DFT results

ωB97X-D3(BJ) run on transition state for the gas-phase protolysis reaction CoCl2 + HCOOH → Co(HCOO)Cl + HCl, quartet path finished: absolute value of the imaginary frequency = 192 cm-1, Hirshfeld charge of the first reactant fragment = 0.12 e, net unpaired spin population on the atoms from the first reactant = 2.90
ωB97X-D3(BJ) run on transition state of the gas-phase insertion Pt(MeCp)(CH3)3 + GeH2 → Pt(GeH2CH3)(MeCp)(CH3)2, singlet path finished: absolute value of the imaginary frequency = 196 cm-1, length of the additional C-Ge bond between the two reactants = 4.32 Å, Mayer bond order for the additional inter-reactant C-Ge bond = 0.17, Hirshfeld charge of the first reactant fragment = 0.05 e
ωB97X-D3(BJ) run on the transition state of the gas-phase abstraction Al(C2H5)3 + NH2 → Al(CH3CH)(C2H5)2 + NH3, doublet path finished: absolute value of the imaginary frequency = 1542 cm-1, length of the additional Al-N bond between the two reactants = 1.93 Å, Mayer bond order for the additional inter-reactant Al-N bond = 0.72, Hirshfeld charge of the first reactant fragment = 0.07 e, net unpaired spin population on the atoms from the first reactant = 0.92
ωB97X-D3(BJ) run on transition state of the gas-phase silylation TaH3Cp2 + SiH4 → TaH3(SiH3)Cp + CpH, singlet path finished: absolute value of the imaginary frequency = 25 cm-1, length of the additional Ta-H bond between the two reactants = 1.92 Å, Mayer bond order for the additional inter-reactant Ta-H bond = 0.30, d(H–Si) of the shorter extra bond linking the two reactants = 1.65 Å, MBO(H–Si) for the shorter additional inter-reactant bond = 0.50, H···Si separation in the longer of the additional bonds joining the reactants = 1.76 Å
ωB97X-D3(BJ) run on the transition state of the gas-phase silylation Pt(CH3)2(cod) + Si2Cl6 → Pt(SiCl3)(CH3)(cod) + SiCl3CH3, singlet path, step 2 of 2; cod: 1,5-cyclooctadiene finished: absolute value of the imaginary frequency = 22 cm-1, length of the additional Pt-Si bond between the two reactants = 2.41 Å, Mayer bond order for the additional inter-reactant Pt-Si bond = 0.60, length of the additional C-Si bond between the two reactants = 2.75 Å, Mayer bond order for the additional inter-reactant C-Si bond = 0.14, Hirshfeld charge of the first reactant fragment = 0.31 e
B3LYP-D4/C-PCM run on transition state 2 of the aqueous-phase In(OH)F(H2O)-OIn(OH)2(H2O) + H3PO4 reaction (In–O scission, cluster model of In2O3), 3 further explicit waters, etchant at 1 mol/L, a path on which the metal first binds the new group; at this point: In-O breaks finished: absolute value of the imaginary frequency = 88 cm-1
ωB97X-D3(BJ) run on saddle point on the gas-phase silylation path Ti(CH3CH(CH3)O)4 + Si2H6 → Ti(CH3CH(CH3)O)3(SiH3) + SiH3OCH(CH3)2, singlet path finished: absolute value of the imaginary frequency = 237 cm-1, length of the additional Ti-Si bond between the two reactants = 2.73 Å, Mayer bond order for the additional inter-reactant Ti-Si bond = 0.28, Hirshfeld charge of the first reactant fragment = 0.11 e
ωB97X-D3(BJ) run on transition state for gas-phase ligand exchange between SiBr4 and AlI3 to give SiBr3I and AlBrI2, singlet path finished: absolute value of the imaginary frequency = 54 cm-1, Hirshfeld charge of the first reactant fragment = 0.02 e
ωB97X-D3(BJ) run on transition state for the gas-phase protolysis reaction IrF6 + H2O2 → Ir(OOH)F5 + HF, quartet path finished: absolute value of the imaginary frequency = 163 cm-1, Hirshfeld charge of the first reactant fragment = -0.26 e, net unpaired spin population on the atoms from the first reactant = 1.99
B3LYP-D4/C-PCM run on first transition state for Ga-O bond cleavage by HF with H3O⁺ in the Ga2O3 cluster model Ga(OH)F(H2O)-OGa(OH)2(H2O) in water, 3 further explicit waters, etchant at 1 mol/L, its parts already together, a path on which the metal first binds the new group; at this point: Ga-F forms finished: absolute value of the imaginary frequency = 50 cm-1
ωB97X-D3(BJ) run on the transition state of the gas-phase silylation Ni(Me-amd)2 + Si2H6 → Ni(Me-amd)(SiH3) + SiH3N(C(CH3)(NCH3))(CH3), singlet path, step 2 of 2; Me-amd: N,N'-dimethylacetamidinate (remark: spin-contaminated) finished: absolute value of the imaginary frequency = 79 cm-1, length of the additional Ni-Si bond between the two reactants = 2.20 Å, Mayer bond order for the additional inter-reactant Ni-Si bond = 0.73, length of the additional N-Si bond between the two reactants = 2.29 Å, Mayer bond order for the additional inter-reactant N-Si bond = 0.28, Hirshfeld charge of the first reactant fragment = 0.12 e
ωB97X-D3(BJ) run on transition state of the gas-phase abstraction Sc(Me-amd)3 + CH3 → Sc(CH3NC(CH3)NCH2)(Me-amd)2 + CH4, doublet path; Me-amd: N,N'-dimethylacetamidinate finished: absolute value of the imaginary frequency = 1456 cm-1, Hirshfeld charge of the first reactant fragment = 0.05 e, net unpaired spin population on the atoms from the first reactant = 0.44
ωB97X-V run on transition state of the gas-phase abstraction Ni(dmap)2 + OH → Ni(CH3N(CH2)CH2CH(CH3)O)(dmap) + H2O, doublet path; dmap: 1-dimethylamino-2-propoxide finished: absolute value of the imaginary frequency = 334 cm-1, length of the additional Ni-O bond between the two reactants = 1.85 Å, Mayer bond order for the additional inter-reactant Ni-O bond = 0.68, Hirshfeld charge of the first reactant fragment = 0.22 e, net unpaired spin population on the atoms from the first reactant = 0.92
ωB97X-D3(BJ) run on transition state of the gas-phase oxidative addition Ru(cod)(CO)2 + CH3OH → RuH(CH3O)(cod)(CO)2, singlet path; cod: 1,5-cyclooctadiene finished: absolute value of the imaginary frequency = 1359 cm-1, Hirshfeld charge of the first reactant fragment = 0.18 e
ωB97X-D3(BJ) run on the transition state of the gas-phase insertion SiH2Cl2 + SiHCl → SiH2ClSiHCl2, singlet path finished: absolute value of the imaginary frequency = 154 cm-1, Hirshfeld charge of the first reactant fragment = -0.01 e
ωB97X-D3(BJ) run on the transition state of the gas-phase protolysis SiH(CH3)2(N(CH3)2) + H2 → SiH2(CH3)(N(CH3)2) + CH4, singlet path finished: absolute value of the imaginary frequency = 1480 cm-1, length of the additional Si-H bond between the two reactants = 1.65 Å, Mayer bond order for the additional inter-reactant Si-H bond = 0.29, Hirshfeld charge of the first reactant fragment = 0.02 e
ωB97X-D3(BJ) run on transition structure for RuH(SH)(CO)4 formation from Ru(CO)4 and H2S by gas-phase oxidative addition, singlet path finished: absolute value of the imaginary frequency = 598 cm-1, Hirshfeld charge of the first reactant fragment = 0.08 e
ωB97X-D3(BJ) run on the transition state of the gas-phase silylation InCl3 + Si2Cl6 → In(SiCl3)Cl2 + SiCl4, singlet path finished: absolute value of the imaginary frequency = 135 cm-1, length of the additional In-Cl bond between the two reactants = 2.54 Å, Mayer bond order for the additional inter-reactant In-Cl bond = 0.42, Hirshfeld charge of the first reactant fragment = 0.04 e
ωB97X-D3(BJ) run on transition state of the gas-phase protolysis Ru(CH3)Cp(CO)2 + HCOOH → Ru(HCOO)Cp(CO)2 + CH4, singlet path, step 1 of 2 finished: absolute value of the imaginary frequency = 781 cm-1, length of the additional Ru-H bond between the two reactants = 1.98 Å, Mayer bond order for the additional inter-reactant Ru-H bond = 0.17, Hirshfeld charge of the first reactant fragment = 0.48 e
ωB97X-D3(BJ) run on transition state for the gas-phase protolysis reaction WOCl4 + CH3SH → WO(CH3S)Cl3 + HCl, singlet path finished: absolute value of the imaginary frequency = 604 cm-1, Hirshfeld charge of the first reactant fragment = -0.10 e
ωB97X-D3(BJ) run on the transition state of the gas-phase reaction Mo(N(CH3)2)4 + Si(OH)(NH2)3 → Mo(OSi(NH2)3)(N(CH3)2)3 + HN(CH3)2, singlet path; second reactant: a molecular model of a silanol on nitride; surface modeled: silicon nitride finished: absolute value of the imaginary frequency = 824 cm-1, Hirshfeld charge of the first reactant fragment = 0.15 e
ωB97X-D3(BJ) run on transition state of the gas-phase ligand exchange Pt(CH3)2(cod) + SiCl4 → Pt(CH3)(cod)Cl + SiCl3CH3, singlet path; cod: 1,5-cyclooctadiene finished: absolute value of the imaginary frequency = 85 cm-1, Hirshfeld charge of the first reactant fragment = 0.58 e
ωB97X-D3(BJ) run on transition state for the gas-phase protolysis reaction Ir(CH3O)F5 + CH3OH → Ir(CH3O)2F4 + HF, quartet path, step 2 of 2 finished: absolute value of the imaginary frequency = 134 cm-1, Hirshfeld charge of the first reactant fragment = -0.33 e, net unpaired spin population on the atoms from the first reactant = 1.99
ωB97X-D3(BJ) run on transition state for the gas-phase protolysis reaction Hf(CH3O)4 + HI → Hf(CH3O)3I + CH3OH, singlet path finished: absolute value of the imaginary frequency = 47 cm-1, Hirshfeld charge of the first reactant fragment = 0.01 e